Computed values

r2SCAN+rVV10 run on amorphous SiO2 surface with 4.1 OH groups per nm², gain peak (mostly the antisymmetric Si-O stretch of O bonded to two Si) in the infrared difference spectrum (after less before, reacting groups only, field normal to the surface, 20 cm-1 line width) of the step O-H* + Si(nPr)(OMe)3 → O-Si(OMe)3* + C3H8, slab model with a cell area of 1.5 nm² (remark: such values missed their lab check in r2SCAN+rVV10; one small patch, and a learned potential made the glass; the product may have lower forms) finished: harmonic vibrational wavenumber ν̃ = 1134 cm-1